With r2SCAN, we obtain for Cd2SiS4 (I-42m) (+3% uniaxial strain along [100]) a total (electronic + ionic) dielectric constant of 8.8.
Calculations on BiYOS₂ (No. 46) with PBEsol yield a total (electronic + ionic) dielectric constant of 59.1.
Calculations on PtHgF6 (R-3) with r2SCAN yield a total (electronic + ionic) dielectric constant of 6.5.
With PBEsol, we obtain for ZnHgBe₂Se₄ (No. 8) (shear strain of +1.8% between the [100] and [010] directions) (remark: doubtful) a total (electronic + ionic) dielectric constant of 11.8.